{"compound": "Pb at the Σ9 (114)[1-10] symmetric tilt grain boundary in bcc Mo", "system": "one solute atom per 0.84 nm²", "method": "r²SCAN", "remark": "not checked against measurements", "surface binding energy of the solute relative to a substitutional site in bulk Mo, negative for binding, at the most stable site on either fracture surface [eV]": -4.20}